First-principles data

According to DFT-PBEsol, a (101)-oriented tetragonal BaRu₂P₂ surface in I4/mmm (film 11.4 angstroms in thickness) has a density of states within about 0.2 eV of the Fermi energy of 0.546 states/eV per atom.
According to WC, a (110)-oriented film of PdHg (thickness t ≈ 11 Å) has a density of states within about 0.2 eV of the Fermi energy of 0.349 states/eV per atom.
At the DFT (LDA) level, a two-dimensional crystal of trigonal HfZrVSe₆ in P3m1 (2 monolayers) shows a density of states within about 0.2 eV of the Fermi energy of 0.575 states/eV per atom, a spin polarization near the Fermi level of 48.68 % and a largest atomic spin magnetic moment of 1.640 μ_B.
According to DFT-PBEsol, orthorhombic Ta₂W in Fmmm has a density of states within about 0.2 eV of the Fermi energy of 0.911 states/eV per atom and a ⟨vF⟩ of 5.685 10⁵ m/s.
At the DFT-PBEsol level, a (101̄0)-oriented film of AuSn (~8 Å thick, outermost Sn replaced by Ag) shows a density of states within about 0.2 eV of the Fermi energy of 0.414 states/eV per atom.
According to DFT (LDA), a (110)-oriented half-Heusler MgCuSn surface (film 10.9 angstroms in thickness) (remark: doubtful) has a density of states within about 0.2 eV of the Fermi energy of 0.335 states/eV per atom.
According to DFT-PBEsol, a (100)-oriented orthorhombic Mg₃RuC₄ surface in Immm (film 3.4 angstroms in thickness) (remark: doubtful) has a density of states within about 0.2 eV of the Fermi energy of 0.356 states/eV per atom.
At the DFT-PBE level, a (0001)-oriented 4H-Cu surface in P6₃/mmc (film 10.4 angstroms in thickness) (remark: doubtful) shows a density of states within about 0.2 eV of the Fermi energy of 0.331 states/eV per atom.
According to DFT-PBE, a (110)-oriented tetragonal Fe₃Co₂Ni surface in P4/mmm (film 4.1 angstroms in thickness) has a density of states within about 0.2 eV of the Fermi energy of 0.698 states/eV per atom and a largest atomic spin magnetic moment of 2.928 μ_B.
At the DFT (LDA) level, a (110)-oriented β-LiAg surface in Pm3̄m (film 13.4 angstroms in thickness) (remark: doubtful) shows a density of states within about 0.2 eV of the Fermi energy of 0.319 states/eV per atom.
According to DFT (LDA), a (100) film of SnSi (about 11 Å thick, with In for the outermost Si) (remark: doubtful) has a density of states within about 0.2 eV of the Fermi energy of 0.493 states/eV per atom.
According to DFT-PBE, a (001)-oriented C54-TiSi₂ surface (film 8.6 angstroms in thickness) has a density of states within about 0.2 eV of the Fermi energy of 0.775 states/eV per atom.
At the DFT-PBE level, bcc Mo shows a density of states within about 0.2 eV of the Fermi energy of 0.630 states/eV per atom and a ⟨vF⟩ of 7.782 10⁵ m/s.
According to DFT-PBEsol, a (010)-oriented monoclinic CuF₂ surface (film 11.6 angstroms in thickness) (remark: doubtful) has a density of states within about 0.2 eV of the Fermi energy of 0.816 states/eV per atom.
According to DFT (LDA), a (110)-oriented CsCl-type AlFe surface (film 8.0 angstroms in thickness) has a density of states within about 0.2 eV of the Fermi energy of 1.097 states/eV per atom, a spin polarization near the Fermi level of -60.56 % and a largest atomic spin magnetic moment of 1.761 μ_B.
According to DFT-PBEsol, a (100)-oriented tetragonal Fe₆AlAsN₂ surface in I4̄2m (film 5.2 angstroms in thickness) has a density of states within about 0.2 eV of the Fermi energy of 0.995 states/eV per atom, a spin polarization near the Fermi level of -57.75 % and a largest atomic spin magnetic moment of 2.136 μ_B.